Calculated properties

Q: What does r2SCAN give for orthorhombic BaAgScS3 (barium silver scandium sulfide) (Pnma)?
A: The mean Bader atomic volume of silver is 18.1 Å3, the mean Bader atomic volume of barium is 26.1 Å3, the mean Bader atomic volume of scandium is 10.4 Å3 and the mean Bader atomic volume of sulfur is 28.2 Å3.

Task: estimate the r2SCAN result for Sr3Pd3Zn (Cmcm).
Answer: partial DOS of Sr 4d states at EF per eV and Sr atom 0.45, partial DOS of Pd 4d states at EF per eV and Pd atom 0.14 and partial DOS of Zn 3d states at EF per eV and Zn atom 0.008

Q: What does r2SCAN with spin–orbit coupling give for orthorhombic La3Hf2O4N3 (Imm2)?
A: The VB spin splitting is 0.00 meV, the coefficient α of the SOC-induced valence-band spin splitting is 0.11 eV Å and the conduction-band spin splitting is 0.00 meV.

Task: estimate the r2SCAN result for cubic Zr-Pt compound Zr3Pt (Pm-3n).
Answer: R at λ = 450 nm 60 %, R at λ = 550 nm 69 %, R at λ = 633 nm 66 % and R at λ = 650 nm 66 %

Task: estimate the r2SCAN+rVV10 result for rhombohedral SbAs3 (R3m).
Answer: mean Bader atomic volume of antimony 25.7 Å3 and mean Bader atomic volume of arsenic 23.2 Å3

Task: estimate the r2SCAN result for tetragonal Ni-Ir-Zn compound Ni5IrZn4 (P4/mmm).
Answer: DOS at EF 0.54 per eV per atom

Task: estimate the r2SCAN shifted to the HSE06 gap result for triclinic Ag2S2O7 (P-1).
Answer: n at 589 nm along the indicatrix axis 30° from the crystallographic c axis 1.73, n(589 nm) at 28° from the a axis 1.73 and refractive index at 589 nm for light polarized at 35° to b 1.74

Q: What does r2SCAN give for orthorhombic La-Pd-Au compound La3Pd2Au3 (Cmcm)?
A: The Au 5d PDOS per atom integrated over occupied states is 9.6 and the centroid of the occupied Au 5d PDOS (EF = 0) is -4.87 eV.

Q: What does r2SCAN give for tetragonal NdRh2B2C (I4/mmm)?
A: The (ρλ)_max (worst transport axis) is 16.2 ×10⁻¹⁶ Ω m².

Q: What does r2SCAN+U+rVV10 give for TlMoH2Br8 (P-1)?
A: The formation energy is -0.49 eV atom⁻¹.

Task: estimate the r2SCAN+U result for NiP3O9 (Pbcm).
Answer: shortest P–O distance 1.48 Å and shortest Ni–O distance 1.87 Å

Task: estimate the r2SCAN result for PbAlO(BO3) (Pnma).
Answer: energy separation between the two highest valence bands 0.43 eV

Task: estimate the r2SCAN result for tetragonal Ba-Sc-Pt-Ga compound Ba2ScPt4Ga3 (P-4m2).
Answer: mean Bader atomic volume of barium 24.4 Å3, mean Bader atomic volume of scandium 11.9 Å3, mean Bader atomic volume of platinum 26.9 Å3 and mean Bader atomic volume of gallium 16.0 Å3

Q: What does r2SCAN+rVV10 give for Ca3Rh2Bi3 (Cmcm)?
A: The average Ca Bader charge is 1.38 e, the average Rh Bader charge is -1.07 e and the average Bi Bader charge is -0.66 e.

Q: What does HSE06 give for RbAg5Se3 (P4/nbm)?
A: The calculated energy gap is 0.00 eV.

Task: estimate the r2SCAN result for hexagonal Sc-Pd-Pt-Ga compound Sc3Pd2PtGa3 (P-62m).
Answer: unscreened intraband plasma energy 3.72 eV, minimum Drude plasma frequency over polarization directions 3.15 eV, ħω of the lowest plasmon 12.33 eV, solar-weighted absorptance of an optically thick sample 45 %, T_vis of a 10 nm film 20 % and spectral extent of optical hyperbolicity 0.00 eV

Task: estimate the HSE06 result for monoclinic K2Co3O6 (potassium cobalt oxide) (C2).
Answer: largest absolute integrated magnetization in any Co atomic sphere 1.07 μ_B

Task: estimate the r2SCAN+rVV10 result for orthorhombic Cs3AgO2 (cesium silver oxide) (Pnnm).
Answer: electron band mass 1.00 m0

Task: estimate the r2SCAN result for tetragonal Y-Au-Ga compound YAuGa3 (I-4m2).
Answer: C_abs/V of a small sphere in water (400–700 nm) 11 μm²/μm³ and C_abs/V of a small sphere in water (700–1350 nm) 4.1 μm²/μm³

Task: estimate the r2SCAN+rVV10 result for ScBr3 (C2/m).
Answer: Sc 3d PDOS per atom integrated over occupied states 1.5, Br 4p PDOS per atom integrated over occupied states 5.4 and barycentre of the filled part of the Br 4p band referenced to the valence band edge Ev -1.55 eV

Q: What does r2SCAN give for monoclinic Tl2Mn2InS6 (thallium manganese indium sulfide) (C2/m)?
A: The saturation magnetization is 0.32 T and the spin polarization P at the Fermi energy is 100 %.

Task: estimate the r2SCAN+rVV10 result for triclinic C14H9LaN2O10 (P-1).
Answer: calculated energy gap 2.68 eV

Q: What does r2SCAN+rVV10 give for hexagonal Y2AgAuSe4 (yttrium silver gold selenide) (P-6m2)?
A: The shortest Au–Se distance is 2.39 Å, the shortest Ag–Se distance is 2.45 Å and the shortest Y–Se distance is 2.84 Å.

Task: estimate the r2SCAN result for hexagonal Mo4GaGeC2 (P-6m2).
Answer: partial DOS of Mo 4d states at EF per eV and Mo atom 0.81, partial DOS of Ga 4s states at EF per eV and Ga atom 0.068, partial DOS of Ga 4p states at EF per eV and Ga atom 0.18, partial DOS of Ge 4s states at EF per eV and Ge atom 0.042, partial DOS of Ge 4p states at EF per eV and Ge atom 0.19 and partial DOS of C 2p states at EF per eV and C atom 0.11